2H-NbS2 (P63/mmc), +3% uniaxial strain along [11-20], other dimensions held by HSE06+D3(BJ) => lowest Γ-point phonon frequency excluding acoustic modes (imaginary reported as negative) 43.28 1/cm
1T-NbSe₂, 2 GPa by rVV10 => density of states within about 0.2 eV of the Fermi energy 0.611 states/eV per atom, average vF 4.573 10⁵ m/s
Pb2Zn3S3Se2 (R3m) by HSE06 => calculated lowest direct band-gap energy E_dir 1.739 eV
LiScNiSn (F-43m) by mBEEF => atomic volume 15.4 Å³/atom
TeSe3O (P1) by PBEsol => lowest Γ-point phonon frequency excluding acoustic modes (imaginary reported as negative) 35.85 1/cm, average electronic part of the relative permittivity 12.78, mean long-wavelength refractive index 3.575
ZrGe (Cmcm), -1.5% (001) biaxial strain by SCAN => calculated energy gap 0.00 eV; vs experimental value: unstrained ZrGe (Pnma): band gap 0 eV (metallic, no gap)
Al₂PAs (P3m1), 0.5 GPa by PBEsol => calculated lowest direct band-gap energy E_dir 1.882 eV
BaPbSe2 (R-3m) by r2SCAN => cell length a 4.545 angstrom, c lattice constant 22.16 angstrom, density 6.316 g/cm^3, mean nearest-neighbour (NN) spacing 3.181 angstrom
Au₅Cu (P-3m1) by HSE06 => calculated energy gap 0.00 eV
CaPdGa₂Ge (I4mm) by PBEsol => ab-plane ρ × λ 12.99 10⁻¹⁶ Ω m², ρλ along the c-axis 15.27 10⁻¹⁶ Ω m², Poisson's ratio νH in the Hill approximation 0.331, speed of sound (longitudinal, polycrystalline) 4.345 km s⁻¹, polycrystalline transverse sound velocity 2.185 km s⁻¹, elastic Debye temperature θD 274.2 K
VReP₂ (P-3m1) by SevenNet-l3i5 (machine-learned potential) => ω_max(Γ) of the simulation cell 442.9 1/cm
Rb4BeP2 (R-3m) by PBEsol => CBM effective mass 0.29 mₑ
Cs4Li4PoTe3 (I4mm) by PET-MAD-S 1.6 (machine-learned potential) => Hill-averaged shear modulus GH 9.60 GPa, E_VRH 24.26 GPa, single-crystal elastic constant C11 36.94 GPa, single-crystal elastic constant C12 3.46 GPa, single-crystal elastic constant C13 11.39 GPa, single-crystal elastic constant C33 27.44 GPa
Ga₃AlN₄ (P-43m), +1.6% uniaxial strain parallel to [001] by PBEsol on HSE06 bands+SOC => orientation-averaged electron mobility at 300 K 1356 cm² V⁻¹ s⁻¹, electron mobility along the stress direction at 300 K 1359 cm² V⁻¹ s⁻¹, mean transverse electron mobility (⊥ to the loading axis, 300 K) 1354 cm² V⁻¹ s⁻¹, direction-averaged hole drift mobility at 300 K 69.02 cm² V⁻¹ s⁻¹, 300 K mobility of holes in the loading direction 57.79 cm² V⁻¹ s⁻¹, mean transverse hole mobility μh (⊥ loading axis, T = 300 K) 74.63 cm² V⁻¹ s⁻¹; vs experimental value: Al0.25Ga0.75N (alloy, amorphous): electron mobility 63.1 cm²/(V s) (film, 4.6e+10 carriers per cm³, Hall mobility, undoped, pulsed laser deposited)
Mg2Zn2S3Te (P3m1), at 6 GPa by PBEsol (remark: without LO-TO splitting) => top zone-centre optical mode 434 1/cm
BaCoNiAs2 (I-4m2) by r2SCAN => magnetic moment 0.36 Bohr magnetons per atom